First-principles data

When the recoil ejection of AlCl2 from the surface of initially clean Al(111) with 10.9 Cl atoms added per nm² (AlCl₂ recoiling as a unit along the outward normal, bound to the surface by 2 Al–Cl bonds, its Al initially 1.96 Å below the uppermost atom, 0.83 nm² supercell at 0 K) is calculated with r2SCAN molecular dynamics (remark: this method missed its lab check on differences between elements' cohesive energies; the threshold for a recoil of one of its atoms alone could be quite different), the recoil ejection threshold for Al leaving as AlCl₃ is 3.09 eV.